According to r2SCAN+rVV10, the reaction GeH3* → GeH2* + H* (decomposition of an adsorbed fragment; the group's H moves to a surface Ge atom that is three or more bonds from its site) at the two atoms of one dimer (Ge-GeH3 and Ge-H) on otherwise clean Ge(001)-2×1, strained by −1.5% in its plane (2.48 nm² cell) has a transition-state interatomic distance of the H–Ge bond made in the reaction of 1.63 Å, a transition-state interatomic distance of the Ge–H bond broken in the reaction of 2.43 Å and a lower bound on the size of the imaginary frequency along the reaction coordinate at the TS of 239 cm^-1.